Computed values

## monoclinic HfO2 (space group P2_1/c, no. 14), C_O, oxygen site having 3 hafnium neighbours, mean distance 2.08 Å, excess of spin-up over spin-down worth 0 μB at charge +2 and 1 μB at charge +1, charge +2 relaxed to a metastable form
DD-r2SCAN results
remark: one charge is never the lowest (negative U); the spin is unsure; a lower electronic state was found; the host also self-traps holes; such barriers missed their lab check, and real ones can be far lower
classical capture barrier from the configuration-coordinate curves (hole capture at charge +1): 0.67 eV
Marcus capture barrier (hole capture at charge +1): 0.63 eV

## 4H-SiC, Re_Si, at the h site of Si, total magnetic moment 1 μ_B for q = 0 and 0 μ_B for q = -1
HSE06 results
remark: such barriers missed their lab check, and real ones can be far lower
classical capture barrier from the configuration-coordinate curves (electron capture at charge 0): 0.09 eV
Marcus capture barrier (electron capture at charge 0): 0.08 eV

## β-Si3N4, N_i, μ_tot(q = -2) = 1 μB, μ_tot(q = -3) = 0 μB, q = -2 in a metastable atomic configuration
r²SCAN results
remark: one charge is never the lowest (negative U); an unsure charge correction; such barriers missed their lab check, and real ones can be far lower
classical capture barrier from the configuration-coordinate curves (electron capture at charge -2): 1.77 eV

## α-quartz SiO2 (space group P3_221, no. 154), As_Si–Vac_O complex, net magnetization 1 μB (q = 0), 0 μB (q = -1)
HSE06 results
remark: such barriers missed their lab check, and real ones can be far lower
classical capture barrier from the configuration-coordinate curves (electron capture at charge 0): 0.14 eV
Marcus capture barrier (electron capture at charge 0): 0.12 eV
Marcus capture barrier (hole capture at charge -1): 2.32 eV

## diamond cubic Si, Fe_Si, net magnetization 4 μB (q = 0), 5 μB (q = -1)
DD-r2SCAN results
remark: the spin is unsure; such barriers missed their lab check, and real ones can be far lower
classical capture barrier from the configuration-coordinate curves (electron capture at charge 0): 1.26 eV
Marcus capture barrier (electron capture at charge 0): 1.22 eV
Marcus capture barrier (hole capture at charge -1): 0.39 eV

## InGaZnO4 (space group P2/m), Li on Zn's site next to a vacancy of O, with its cations ordered, on the O site with 3 In + 1 Zn neighbours at a mean 2.12 Å, net spin 0 μB at charge +1 and 1 μB at charge 0, in a metastable form at charge +1
r²SCAN results
remark: one charge is never the lowest (negative U); one charge would lose its carrier to a band; from an extrapolated curve; such barriers missed their lab check, and real ones can be far lower
classical capture barrier from the configuration-coordinate curves (electron capture at charge +1): 0.21 eV
Marcus capture barrier (electron capture at charge +1): 0.22 eV
Marcus capture barrier (hole capture at charge 0): 0.31 eV